According to HSE06 on r2SCAN geometries, a metal with a share of the trapped electrons at interstitial H (charge -1; with two electrons trapped on metals) in a-In-Ga-O (cation ratio In:Ga = 2:1) (remark: such values missed their lab check, which had only other elements; a learned potential made the glass; some sites may ionize in a larger cell; some sites aren't minima in HSE06; some sites include a lasting rearrangement of the glass; most sites are probably less stable than at charge +1) has a 48-site mean of the magnitude of C_Q = eQV_zz/h for In-115 where the atom in question is In of 288 MHz, a smallest absolute ¹¹⁵In quadrupole coupling constant C_Q among 48 sites where the atom is In of 65 MHz, a largest absolute ¹¹⁵In quadrupole coupling constant C_Q among 48 sites where the atom is In of 500 MHz, a SD (1σ) of abs(C_Q) for ¹¹⁵In over 48 In sites of 102 MHz, a 8-site mean of the magnitude of C_Q = eQV_zz/h for In-115 bound to 3 O of 335 MHz and a 27-site mean of the magnitude of C_Q = eQV_zz/h for In-115 bound to 4 O of 292 MHz. At the LAK on r2SCAN geometries level, a metal with a share of the trapped electrons at interstitial H (charge -1; with two electrons trapped on metals) in amorphous In-Ga-Zn oxide (In:Ga:Zn = 1:3:2) (remark: such values missed their lab check, which had only other elements; a learned potential made the glass; some sites may ionize in a larger cell; some sites include a lasting rearrangement of the glass; most sites are probably less stable than at charge +1) shows a 6-site mean of the magnitude of C_Q = eQV_zz/h for In-115 bound to 5 O of 334 MHz. At the HSE06 on r2SCAN geometries level, the nearest metal to an H on metal at interstitial H (charge -1) in a-In-Ga-O (cation ratio In:Ga = 3:1) (remark: such values missed their lab check, which had only other elements; a learned potential made the glass; some sites may ionize in a larger cell; some sites aren't minima in HSE06; some sites include a lasting rearrangement of the glass; most sites probably have a lower form) shows a 26-site mean of the magnitude of C_Q = eQV_zz/h for In-115 where the atom in question is In of 253 MHz, a smallest absolute ¹¹⁵In quadrupole coupling constant C_Q among 26 sites where the atom is In of 92 MHz, a largest absolute ¹¹⁵In quadrupole coupling constant C_Q among 26 sites where the atom is In of 560 MHz, a SD (1σ) of abs(C_Q) for ¹¹⁵In over 26 In sites of 98 MHz, a site-averaged ¹¹⁵In quadrupolar coupling magnitude abs(C_Q) over 10 sites bonded to 4 O and 1 H of 314 MHz and a site-averaged ¹¹⁵In quadrupolar coupling magnitude abs(C_Q) over 14 sites bonded to 5 O and 1 H of 212 MHz.